Calculations on palladium selenide (Pd3Se2) in R32 with RPA on RPBE's orbitals, for r2SCAN+rVV10's lowest face yield a RPA surface energy of 0.79 J m-2.

Calculations on lanthanum ruthenium germanide (LaRuGe) in P4/nmm with RPA on RPBE's orbitals, for r2SCAN's lowest face yield a RPA surface energy of 0.63 J m-2.

With RPA on RPBE's orbitals, for r2SCAN+rVV10's lowest face, we obtain for NbS (niobium monosulfide) in P-6m2 a RPA surface energy of 1.32 J m-2.

Calculations on ZrNbC2 in R-3m with RPA on RPBE's orbitals, for r2SCAN's lowest face yield a RPA surface energy of 1.91 J m-2.

Calculations on platinum germanide (Pt2Ge) in I4/mmm with RPA on RPBE's orbitals, for r2SCAN's lowest face yield a RPA surface energy of 1.44 J m-2.

Calculations on intermetallic ZrNbGa in I4/mmm with RPA on RPBE's orbitals, for r2SCAN+rVV10's lowest face yield a RPA surface energy of 1.88 J m-2.

With RPA on RPBE's orbitals, for r2SCAN's lowest face, we obtain for TiGeSb in P4/nmm a RPA surface energy of 1.11 J m-2.

With RPA on RPBE's orbitals, for r2SCAN's lowest face, we obtain for calcium zirconium phosphide (CaZrP2) in R-3m a RPA surface energy of 0.84 J m-2.

With RPA on RPBE's orbitals, for r2SCAN's lowest face, we obtain for Heusler AlHfCu2 in Fm-3m a RPA surface energy of 2.08 J m-2.

Calculations on lanthanum zirconium nitride (La2ZrN) in Immm with RPA on RPBE's orbitals, for r2SCAN+rVV10's lowest face yield a RPA surface energy of 0.73 J m-2.

With RPA on RPBE's orbitals, for r2SCAN's lowest face, we obtain for B20 nickel monosilicide in P2_13 a RPA surface energy of 1.00 J m-2.

Calculations on gallium aluminum nitride (Ga2AlN3) in Imm2 with RPA on RPBE's orbitals, for r2SCAN's lowest face yield a RPA surface energy of 2.13 J m-2.

With RPA on RPBE's orbitals, for r2SCAN's lowest face, we obtain for intermetallic ScRuAl in P-6m2 a RPA surface energy of 1.40 J m-2.

With RPA on RPBE's orbitals, for r2SCAN's lowest face, we obtain for α-Ta2C in P-3m1 a RPA surface energy of 2.99 J m-2.

With RPA on RPBE's orbitals, for r2SCAN's lowest face, we obtain for hafnium zirconium carbide (HfZr3C4) in Pm-3m a RPA surface energy of 2.04 J m-2.

With RPA on RPBE's orbitals, for r2SCAN's lowest face, we obtain for intermetallic TiCuAl2 in P4/mmm a RPA surface energy of 1.97 J m-2.

With RPA on RPBE's orbitals, for r2SCAN's lowest face, we obtain for rock-salt cadmium sulfide in Fm-3m a RPA surface energy of 0.50 J m-2.

Calculations on intermetallic La2IrGa in Amm2 with RPA on RPBE's orbitals, for r2SCAN's lowest face yield a RPA surface energy of 0.94 J m-2.

With RPA on RPBE's orbitals, for r2SCAN's lowest face, we obtain for CrB-type nickel monoboride a RPA surface energy of 1.82 J m-2.

Calculations on Pr2Co2Al in Immm with RPA on RPBE's orbitals, for PBEsol's lowest face yield a RPA surface energy of 1.32 J m-2.

With RPA on RPBE's orbitals, for r2SCAN+rVV10's lowest face, we obtain for yttrium copper antimonide (Y2CuSb4) in P-4m2 a RPA surface energy of 0.84 J m-2.

Calculations on sodium lanthanum oxide (Na3LaO3) in Pm-3m with RPA on RPBE's orbitals, for r2SCAN+rVV10's lowest face yield a RPA surface energy of 0.53 J m-2.